DFT results

1. a-InGaO (In:Ga = 2:1), 14 non-hydroxyl O atoms (those within 4 Å of the defect) at interstitial H (charge -1; as a hydroxyl; nearest metals Ga at 2.3 Å, In at 2.4 Å, In at 2.5 Å, In at 2.7 Å and In at 2.8 Å): r2SCAN (remark: not checked against measurements; a learned potential made the glass; it may ionize in a larger cell; metals trap two of the electrons, and in HSE06 such forms are almost never as stable as charge +1; without the cell's charged background, about 0.2 eV higher per unit of positive charge) mean initial-state O 1s binding-energy shift (relative to the same atoms without the defect) 0.03 eV
2. amorphous In-Ga-Zn oxide (In:Ga:Zn = 1:1:2), 11 O atoms (those within 4 Å of the defect) at an O vacancy (charge 0; the missing O was bonded to 2 In, 1 Ga and 1 Zn; nearest metals Ga at 1.6 Å, In at 1.9 Å, Zn at 2.3 Å, In at 2.7 Å and Ga at 3.0 Å): r2SCAN (remark: not checked against measurements; a learned potential made the glass; includes a lasting rearrangement of the glass) mean initial-state O 1s binding-energy shift (relative to the same atoms without the defect) 0.02 eV